[ωB97M-V/SMD//B3LYP-D4] first transition state in the aqueous cleavage of the Si-H bond of SiH(SiH3)F-H (a cluster model of silicon) by water, 3 further explicit waters, in pure water, associative path; at this point: Si-O forms and 2 H transfers: Wiberg bond index (WBI) for the Si-H bond to the departing group = 0.90, IAO-derived charge of the silicon center = 0.93 e, charge of the departing H atom in the intrinsic atomic orbital basis = -0.20 e, Wiberg bond order of the Si–O bond being formed = 0.43
[ωB97M-V/SMD//B3LYP-D4] the first intermediate in the aqueous oxidation of the Si-H bond of SiH(NH2)2-H (a cluster model of hydrogen-rich nitride or polysilazane) by H2O2, 3 further explicit waters, etchant at 1 mol/L, multistep oxidation; at this point: adduct: Wiberg bond index (WBI) for the Si-H bond to the departing group = 0.87, IAO-derived charge of the silicon center = 1.25 e, charge of the departing H atom in the intrinsic atomic orbital basis = -0.20 e, Wiberg bond order of the new Si–O bond = 0.36
[ωB97M-V/SMD//B3LYP-D4] first transition state in the aqueous cleavage of the Si-H bond of SiH(NH2)2-H (a cluster model of hydrogen-rich nitride or polysilazane) by OH⁻, 3 further explicit waters, etchant at 1 mol/L, associative path; at this point: Si-O forms and H transfer: Wiberg bond index (WBI) for the Si-H bond to the departing group = 0.85, IAO-derived charge of the silicon center = 1.23 e, charge of the departing H atom in the intrinsic atomic orbital basis = -0.23 e, Wiberg bond order of the Si–O bond being formed = 0.21
[ωB97M-V/SMD//B3LYP-D4] second transition state in the aqueous cleavage of the Si-H bond of Si-H at a corner of a ten-atom cage cut from silicon and capped with H, as on a (111) face (a cluster model of silicon) by OH⁻ with N(CH3)4⁺, 3 further explicit waters, etchant at 1 mol/L, its parts already together, associative path; at this point: Si-H breaks: Wiberg bond index (WBI) for the Si-H bond to the departing group = 0.18, IAO-derived charge of the silicon center = 0.53 e, charge of the departing H atom in the intrinsic atomic orbital basis = -0.44 e
[ωB97M-V/SMD//B3LYP-D4] first transition state in the aqueous cleavage of the Si-H bond of Si(OH)3-H by HF2⁻ with NH4⁺, 3 further explicit waters, etchant at 1 mol/L, its parts already together, associative path; at this point: Si-F forms: Wiberg bond index (WBI) for the Si-H bond to the departing group = 0.84, IAO-derived charge of the silicon center = 1.66 e, charge of the departing H atom in the intrinsic atomic orbital basis = -0.22 e, Wiberg bond order of the Si–F bond being formed = 0.20
[ωB97M-V/SMD//B3LYP-D4] the second intermediate in the aqueous cleavage of the Si-H bond of SiF3-H by F⁻ with NH4⁺, 3 further explicit waters, etchant at 1 mol/L, its parts already together, associative path; at this point: adduct: Wiberg bond index (WBI) for the Si-H bond to the departing group = 0.78, IAO-derived charge of the silicon center = 1.75 e, charge of the departing H atom in the intrinsic atomic orbital basis = -0.31 e, Wiberg bond order of the new Si–O bond = 0.35